1. Mn3InGaAs4 in #160: r2SCAN+rVV10 maximum magnetic moment on an individual atom 4.13 μ_B, magnetic polarization J 0.00 T, magnitude of the spin polarization at the Fermi level 0.00 %, magnetic energy difference ΔE = E_other − E_FM (lowest-energy other order) -14 meV per magnetic atom